Computed values

DFT (r2SCAN) gives an O atom (bonded to 2 Ga and 2 Zn; 3.55 Å from the defect) at an O vacancy holding one H (charge -1; as H on metal; the missing O was bonded to 1 In, 1 Ga and 1 Zn; nearest metals Ga at 1.8 Å, Zn at 1.9 Å, Zn at 2.5 Å, In at 2.7 Å and Ga at 3.6 Å) in amorphous indium gallium zinc oxide with an atomic ratio of In:Ga:Zn = 2:1:2 (remark: such values missed their lab check; a learned potential made the glass; it may ionize in a larger cell; metals trap two of the electrons, and in HSE06 such forms are almost never as stable as charge +1; the sign means little, as η is near 1) a quadrupole coupling C_Q of ¹⁷O of 2.39 MHz and a field-gradient asymmetry η of 0.97.
DFT (r2SCAN) gives an In atom (bonded to 6 O; to 7 O without the defect; 2.38 Å from the defect) at an O vacancy (charge 0; the missing O was bonded to 2 In and 2 Ga; nearest metals Ga at 1.6 Å, In at 2.1 Å, Ga at 2.2 Å, In at 2.4 Å and Ga at 3.4 Å) in In-Ga-O in the amorphous phase (In:Ga at. ratio 2:1) (remark: not checked against measurements; a learned potential made the glass; the structure isn't a minimum in HSE06; with the core hole its sign may differ) an initial-state In 1s binding-energy shift (relative to its element's mean in the defect-free film) of 0.50 eV and an initial-state In 1s binding-energy shift (relative to the same atom without the defect) of 0.23 eV.
ωB97M-V/C-PCM//B3LYP-D4 predicts that the aqueous cleavage of the Si-Ge bond of SiH2(GeH3)-GeH3 (a cluster model of SiGe) by F⁻ with NH4⁺ (3 further explicit waters, etchant at 1 mol/L, its parts already together, associative path) (remark: this method missed its lab check; no saddle was found, so a constrained structure stands in for it) has a Gibbs energy of the third transition state relative to the separated reactants (Si-O forms, 25 °C) of 73.3 kJ/mol.
RPBE on r²SCAN+rVV10 geometries gives a wurtzite-type Al0.86B0.14N(0001) capacitor with Ti-terminated TiN(111) electrodes at zero bias (8 cation planes thick, ordered alloy with zigzag chains of the rarer cation, rock-salt TiN strained to fit the film, single domain) (remark: the same calculation in r2SCAN+rVV10 missed its lab check; an interface reacted; includes any change in the interface's bonding) a change in the electron barrier on polarization switching (pointing away from the electrode minus toward it) of -0.43 eV.
r²SCAN+rVV10 predicts that Al-Ta co-doped Pbcn HfO2 (6.25 cat.% Al, 6.25 cat.% Ta) (clamped to the polar phase's (001) plane at 0% biaxial strain, in its own lowest orientation, one quasi-random Hf28Al2Ta2O64 cell) has a mean Bader charge of Al of 2.60 e, a mean Bader charge of Hf of 2.74 e, a mean Bader charge of Ta of 3.05 e and a mean Bader charge of O of -1.38 e.
G0W0@ωB97X-D3(BJ)//ωB97X-D3(BJ) predicts that gaseous Si(NsBu2) (name: (di-sec-butylamido)silicon) (remark: not checked against measurements) has a binding energy of occupied level 7 (counted from the highest, with levels of like energy grouped) of 12.2 eV, a binding energy of occupied level 8 (counted from the highest, with levels of like energy grouped) of 12.5 eV, a binding energy of occupied level 9 (counted from the highest, with levels of like energy grouped) of 12.5 eV, a binding energy of occupied level 10 (counted from the highest, with levels of like energy grouped) of 13.1 eV, a binding energy of occupied level 11 (counted from the highest, with levels of like energy grouped) of 13.8 eV and a binding energy of occupied level 12 (counted from the highest, with levels of like energy grouped) of 14.1 eV.
hybrid DFT (HSE06) predicts that an Al vacancy near the interface of pseudomorphic Al0.25Ga0.75N on GaN(0001) (3.5 Å into the Al0.25Ga0.75N from interface 2, the N face, (000-1), of GaN against Al0.25Ga0.75N, at a site bonded to 4 N) (remark: one site in one model; this method missed its lab check) has an isotropic N-14 hyperfine coupling of the atom with the most spin (charge state 0) of 12.8 MHz.
HSE06 ΔSCF on r²SCAN+rVV10 geometries predicts that a surface Hf atom (bonded to 5 O and N, and to F of the adsorbate; 1.1 Å below the adsorbate-free surface's top heavy atom; one of 2 alike) beside reacted hexafluorobutadiene (split into C4F5 (on O) and F (on Hf)) on aminated m-HfO2(001) surface with bridging NH2 and bridging OH coverages of 3.8 and 3.8 nm⁻², respectively (coverage 0.95 per nm²) (remark: its lab check passed, but had no case like this; the surface is metastable, as it has a lower form; its calibration, in a metal, may not carry over; other products may be lower; less sure for a transition metal in a compound) has a core-level Hf 4f7/2 binding energy (from the vacuum level of the adsorbate-free surface, calibrated to one measured line) of 20.59 eV.
LC-ωPBE-D3(BJ)/SMD//B3LYP-D4 predicts that the aqueous cleavage of the Ti-N bond of Ti(NH2)3-NHTi(NH2)3 (a cluster model of a nitrogen-rich nitride of Ti) by OH⁻ (3 further explicit waters, etchant at 1 mol/L, hydrolysis) (remark: this method missed its lab check; the change with temperature is unreliable; the metal has fewer neighbors than in many solids, so may react far more easily than its film; the metal may hold too few waters; ωB97M-V's barriers on metals are below measured ones; forms with a further bridge, which can be much lower, were left out) has a log10 of the Eyring rate per bond in s⁻¹ (80 °C, 1 mol/L of etchant) of 8.1.
HSE06 on r²SCAN geometries gives an In atom (bonded to 6 O; to 5 O without the defect; 2.38 Å from the defect) at interstitial H (charge -1; as a hydroxyl; nearest metals In at 2.4 Å, In at 2.6 Å, In at 2.6 Å, In at 2.9 Å and In at 2.9 Å) in am-In2O3 (remark: such values missed their lab check, which had only other elements; a learned potential made the glass; it may ionize in a larger cell; metals trap two of the electrons, and in HSE06 such forms are almost never as stable as charge +1; includes a lasting rearrangement of the glass) a quadrupole coupling C_Q of ¹¹⁵In of 309 MHz.
rev-vdW-DF2//r²SCAN+rVV10 gives the reaction GeH3SiH3(g) → GeH3* + SiH3* (dissociative adsorption) at two bonded surface atoms (bare Ge and bare Ge) on hydrogen-passivated germanium (110) surface outside the reaction site (1.36 nm² cell) (remark: r2SCAN+rVV10 missed its lab check on barriers; a lower path may exist) an activation barrier (from the adsorbed state) of 0.67 eV, a transition-state energy (relative to the separated reactants) of 0.29 eV and an overall barrier (largest rise from any state to a later one) of 0.67 eV.
r²SCAN+rVV10 gives the reaction O-H* + (O)2HfCl2* → (O)3HfCl* + HCl (later ligand exchange; following O-H* + HfCl4 → O-HfCl3* + HCl and then O-H* + O-HfCl3* → (O)2HfCl2* + HCl; the grafted Hf is bonded to two O and one OH of the surface) on hydroxyl-terminated α-Al2O3(0001), 15.3 bridging OH per nm² (1.37 nm² cell) (remark: may be largely strain) a zero-point correction to the reaction energy (to the separated products) of -0.17 eV.
DFT (r2SCAN) predicts that an O atom (bonded to 2 In and 1 Zn; 3.43 Å from the defect) at an O vacancy holding one H (charge -1; as H on metal; the missing O was bonded to 3 In and 1 Zn; nearest metals In at 1.8 Å, In at 2.3 Å, Zn at 2.7 Å, In at 3.7 Å and In at 3.8 Å) in In-Zn-O in the amorphous phase (In:Zn at. ratio 2:1) (remark: not checked against measurements; a learned potential made the glass; it may ionize in a larger cell; metals trap two of the electrons, and in HSE06 such forms are almost never as stable as charge +1; without the cell's charged background, about 0.2 eV higher per unit of positive charge; with the core hole its sign may differ) has an initial-state O 1s binding-energy shift (relative to its element's mean in the defect-free film) of -0.16 eV and an initial-state O 1s binding-energy shift (relative to the same atom without the defect) of 0.12 eV.
r²SCAN+rVV10//rev-vdW-DF2 gives the reaction SiH2I2* → SiHI2* + H* on Si-terminated NbSi2(10-12) precovered with 5.2 I per nm² (1.53 nm² cell) (remark: the same calculation in rev-vdW-DF2 missed its lab check on clean surfaces' barriers; the surface itself rearranges; any barrier to entering the layer is left out) an energy of the transition state relative to the gas-phase reactant of 0.04 eV.
hybrid DFT (HSE06) predicts that a complex of a single vacancy and N on a lattice site in cubic diamond (C) (in the lowest form on its migration path) (remark: a rival form or path lies close; the same calculation in r2SCAN missed its lab check) has a relaxation volume (charge -1, Fermi level at the valence band top) of -0.1 Å³ and a relaxation volume (charge -1, Fermi level at the conduction band bottom) of -0.9 Å³.
harmonic transition-state theory on rev-vdW-DF2 gives the reaction H2O* → OH* + H* on Mo(110) precovered with 2.3 acac per nm² (1.75 nm² cell, acac: acetylacetonate) (remark: this method missed its lab check on clean surfaces' barriers; the layer has a lower arrangement that the search missed; the barrier may be too high, as the path starts above the reactants' lowest state) a log10 of the forward rate constant in s⁻¹ (200 °C) of 7.8, a log10 of the forward rate constant in s⁻¹ (300 °C) of 8.8 and a log10 of the forward rate constant in s⁻¹ (400 °C) of 9.5.
PBEsol ΔSCF on r²SCAN+rVV10 geometries gives a Cl atom (in BCl; bonded to B; accepting an H bond from O) of the adsorbed product of the step O-H* + O-BCl2* → (O)2BCl* + HCl (earlier: BCl3 binds at O-H and loses Cl as HCl) on silanol-terminated SiO2 (α-cristobalite, (101) face) with 4.9 single ≡Si–OH sites per nm² (coverage 0.61 per nm²) (remark: not checked against measurements; the product may have lower forms) a core-level Cl 2p3/2 binding-energy shift (relative to Cl bonded to B in gaseous BCl3) of -1.02 eV.
ωB97M-V//ωB97X-D3(BJ) predicts that the protolysis reaction RuF5(g) + (CH3)3CNH2(g) → Ru((CH3)3CNH)F4(g) + HF(g) has a Eckart tunneling factor at the highest transition state (100 °C, quartet path) of 1, a Eckart tunneling factor at the highest transition state (200 °C, quartet path) of 1, a Eckart tunneling factor at the highest transition state (300 °C, quartet path) of 1 and a Eckart tunneling factor at the highest transition state (400 °C, quartet path) of 1.
HSE06 on r²SCAN geometries predicts that a Zn atom (bonded to 4 O; 2.47 Å from the defect) at interstitial H (charge -1; as a hydroxyl; nearest metals Ga at 2.4 Å, Zn at 2.5 Å, Zn at 2.5 Å, Ga at 2.8 Å and Ga at 3.0 Å) in Ga-Zn-O in the amorphous phase (Ga:Zn at. ratio 1:1) (remark: such values missed their lab check; a learned potential made the glass; metals trap two of the electrons) has a quadrupole coupling C_Q of ⁶⁷Zn of -21.6 MHz.
DFT (r2SCAN) gives the antipolar Pbca phase of HfO2 with Gd substituted on 6.25% of the cation sites and 1.56% of the O sites vacant for charge compensation (clamped to the polar phase's (001) plane at +2% biaxial strain, in its own lowest orientation, one quasi-random Hf30Gd2O63 cell) (remark: not checked against measurements) an energy relative to the polar Pca21 film of -18.9 meV per formula unit.
hybrid DFT (HSE06) predicts that zinc substituting for aluminum near the interface of amorphous Al2O3 on amorphous In3GaZn2O8 (5.2 Å into the amorphous Al2O3 from interface 1, at a site bonded to 5 O) (remark: one site in one model) has a net spin moment (charge state -1) of 0.00 μB, a length of the Zn atom's shortest bond, to O (charge state -1) of 1.836 Å and an intrinsic atomic orbital (IAO) charge of the Zn atom (charge state -1) of 1.56 e.
PBE0-D3(BJ)//ωB97X-D3(BJ) gives the gas-phase dissociative ionization e⁻ + ZnEt(SMe) → ZnEt + SMe⁺ (rearranged) + 2 e⁻ (remark: not checked against measurements) a thermochemical threshold energy at 0 K of 11.25 eV.
DD-RSH-CAM predicts that Al-site Re in cubic Ga3AlP4 (space group P-43m, no. 215) (an ordered alloy) (remark: a charge may not be stable) has a highest stable charge of 2 e.
PBEsol on HSE06 geometries gives Ge-site Fe in rutile GeO2 (space group P42/mnm, no. 136) (charge -1, spin 5/2, about D2h symmetry, nucleus: Ge with 6 O at 1.83 to 1.92 Å, 3.44 Å from the atom with the most spin, mean of 4 alike) a quadrupole coupling eQVzz/h of ⁷³Ge of 25.0 MHz and a net spin on the atom (in its Voronoi cell) of 0.004 electrons.
r²SCAN+rVV10 gives one Cl2 molecule on free-standing monolayer h-BN with a triangular 16-atom hole (ten B and six N) whose 12 rim atoms are replaced by O (the relaxed defect's two sides differ, and one is called the upper) (remark: r2SCAN+rVV10 missed its lab check on the few such cases measured) an adsorption energy (in its physisorption well on the way in from above, negative if bound) of -0.257 eV.
RPBE on rescaled r²SCAN geometries predicts that cleavage through a sheet of Ta on Ir sites in the (111) plane of Ir (space group Fm-3m) (3.91 Ta per nm² or 1 per 4 primitive cells of the plane, neutral cell, cut between atomic planes 2.22 Å apart) (remark: not checked against measurements) has a change in the rigid work of separation per Ta atom (from the pure crystal's) of 0.52 eV, a peak traction (in rigid separation, estimated at r2SCAN's peak opening) of 38.2 GPa and a relative change in the peak traction (from the pure crystal's, estimated at r2SCAN's peak opening) of 2.3 %.
ωB97X-D3(BJ) predicts that gaseous SbCl2(NEt2)⁻ (doublet, anion of: dichloro(diethylamido)antimony) has a highest Hirshfeld spin population on one Cl atom of 0.05 and a Hirshfeld spin population on the diethylamido ligand of 0.13.
rev-vdW-DF2 predicts that an ordered monolayer of the thiol C11H22S (R-SH → RS* + ½ H2, R = undec-10-enyl) on clean TiN(100) (4.48 molecules per nm², 2 per cell) (remark: this kind of calculation missed its lab check; such changes were mostly too negative) has a change in work function on coating of 1.48 eV.
r²SCAN ΔSCF gives an O atom (neighbours Zn at 1.91 Å (which has 4 O), In at 2.07 Å (5 O), In at 2.15 Å (4 O); 3.46 Å from the defect) at an O vacancy (charge 0; the missing O was bonded to 3 In and 1 Zn; nearest metals In at 1.9 Å, In at 2.2 Å, Zn at 2.5 Å, In at 2.6 Å and Ga at 3.2 Å) in amorphous indium gallium zinc oxide with an atomic ratio of In:Ga:Zn = 4:1:1 (remark: not checked against measurements; a learned potential made the glass) a core-level O 1s binding-energy shift (relative to its element's mean in the defect-free film) of -0.70 eV.
hybrid DFT (HSE06) gives O-site Se in monoclinic ZrO2 (space group P21/c, no. 14) (charge +3, spin 1/2, on the O site with 3 Zr at a mean 2.09 Å, about C1 symmetry, nucleus: Zr with 7 O at 2.03 to 2.30 Å and 1 Se at 3.54 Å, 3.54 Å from the atom with the most spin) (remark: this charge is never the stable one; the sign means little, as η is near 1) a quadrupole coupling eQVzz/h of ⁹¹Zr of 25.9 MHz and a field-gradient asymmetry η of 0.90.
DFT (r2SCAN) predicts that a Ga atom (with a share of the trapped electrons; neighbours O at 1.93, 1.98 and 1.98 Å; nearest metal In at 2.66 Å; 1.83 Å from the defect) at an O vacancy (charge 0; the missing O was bonded to 1 In and 2 Ga; nearest metals In at 1.8 Å, Ga at 1.8 Å, Ga at 3.0 Å, Ga at 3.1 Å and Ga at 3.5 Å) in In-Ga-O in the amorphous phase (In:Ga at. ratio 1:5) (remark: a learned potential made the glass) has a gain of s electrons in the atom's sphere (relative to the same atom without the defect) of 0.13.
r²SCAN+rVV10 on rev-vdW-DF2 geometries gives an ordered monolayer of the carboxylic acid C11H5F17O2 (R-COOH → RCOO* + ½ H2, R = 1H,1H,2H,2H-perfluorodecyl) on bare Cu(110) surface (3.19 molecules per nm², 2 per cell) (remark: not checked against measurements; a thicker slab binds a little more weakly) a reaction energy per molecule (from the uncoated surface and the gas, negative if favourable) of -2.17 eV.